First-principles data

Q: What does PET-OMat-S (machine-learned potential) give for Ru$_8$Ge$_2$BP (space group I4mm) (remark: doubtful: the cell and its end members may not have kept one structure)?
A: The enthalpy of mixing ΔH$_{mix}$ from the P4mm end members Ru$_4$GeP and Ru$_4$GeB is 6.107 meV atom⁻¹.